Task: estimate the MS2 result for WNbSSe3 (P3m1) (remark: doubtful).
Answer: density of states within about 0.4 eV of the Fermi level 0.396 states/eV per atom

Q: What does PBE give for a (110)-cut slab of AlPt (ca. 13 Å thick, outermost aluminum exchanged for gallium)?
A: The calculated band gap is 0.00 eV.

Task: estimate the PET-OMat-S+D3(BJ) (machine-learned potential) result for PbSiN2 (P3m1) (remark: without LO-TO splitting).
Answer: top optical phonon 919 cm⁻¹

Task: estimate the PBEsol result for the (010) face of orthorhombic NiGe (Pnma) (slab thickness = 5.1 Å).
Answer: surface energy 1.67 J/m²